| formula | system | functional | remark | calculated widest gap near the Fermi level [eV] | net spin moment of the cell [μB] | largest spin moment on one atom [μB] |
|---|---|---|---|---|---|---|
| tetragonal perovskite lead titanium oxide | N atom occupying an O lattice site (1-fold site), 16.7% N doping, +0.5% biaxial strain in the (001) plane | hybrid DFT (HSE06) | doubtful | 1.554 | 1 | 0.553 |